Computed values

compound & symmetry & system & functional & result & expt. \\
\hline
Be7 N6 Si1 & R-3m & - & r²SCAN & computed band gap 4.91 eV & - \\
Ge3 Te4 & R-3m & - & r²SCAN & r2SCAN square-wire resistivity ρ (w = 8 nm, T = 300 K) 68.7 uOhm cm & - \\
N1 O5 Sc6 & C2/m & - & r²SCAN & mass density 4.54 g/cc; decomposition energy ΔE_d (compound minus competing phases) 46 meV atom⁻¹; DOS at the Fermi level 0.33 per eV per atom & - \\
In1 Se1 & P-6m2 & - & HSE06+D3 & computed minimum direct energy gap 1.61 eV; computed E_g^SOC 1.58 eV; mass density 5.24 g/cc; decomposition energy ΔE_d (compound minus competing phases) 42 meV atom⁻¹ & In1 Se1 (layered): smallest direct gap 1.42 eV (optical); In1 Se1 (phase not stated): band gap 1.23 eV (single crystal, 298 K, indirect), density 5.55 g/cm³ \\
C2 Mg1 & P4₂/mnm & - & r²SCAN & mass density 2.10 g/cc; decomposition energy ΔE_d (compound minus competing phases) 310 meV atom⁻¹; crystal binding energy relative to isolated atoms 5.34 eV atom⁻¹ & density 2.07 g/cm³ (tetragonal) \\
Dy1 H1 S1 & P4/nmm & - & r2SCAN+rVV10 & ΔH_f -1.76 eV atom⁻¹ & - \\
C4 Mg1 O1 Ti4 & I4/mmm & - & r²SCAN & V/N 10.1 Å³/atom & - \\
Ge1 S1 Sn1 Te1 & R3m & temperature: 300 & derived from AMSET without the carriers' screening of phonons (r2SCAN's bands fitted to HSE06's, with spin-orbit coupling), and from the phonons' Boltzmann equation (r2SCAN+rVV10) & maximum p-type thermoelectric figure of merit at 300 K (calculated κ_L) 0.19 & - \\
K5 Li1 Na2 Si8 & P2₁2₁2₁ & - & r²SCAN & max. principal κ_L (300 K, BTE, r2SCAN) 0.54 W/m-K & - \\
AgGaSiTe4 & I-4 & - & DD-r2SCANH with spin-orbit coupling & minimum direct energy gap less the fundamental gap with the dielectric-dependent hybrid DD-r²SCANH 0.33 eV & - \\
O2 Sn1 Sr1 & C2/c & - & HSE06 with spin-orbit coupling where it matters, at 300 K & HSE06 density-of-states hole mass m_dh 1.13 mₑ & - \\
Nb2 O1 Si3 Zr3 & P6₃/mcm & - & r²SCAN & mass density 6.56 g/cc; decomposition energy ΔE_d (compound minus competing phases) -7 meV atom⁻¹; DOS at the Fermi level 0.40 per eV per atom & - \\
B4 Li1 O10 Sc1 Sr2 & P2₁/c & - & HSE06, on the structure from r2SCAN, of the electrons alone, at long wavelengths & HSE06 birefringence 0.094; n_HSE06 1.699 & - \\
Sc2 Se3 & Fddd & - & HSE06 & computed minimum direct energy gap 1.48 eV & band gap 2.13 eV \\
(100) As8 Be1 Cd2 Zn1 surface & P1 & - & r2SCAN+rVV10 & surface energy 0.54 J/m^2 & - \\
Pr2Co2Al & C2/c & (100) surface & r²SCAN & surface energy 1.08 J/m^2 & - \\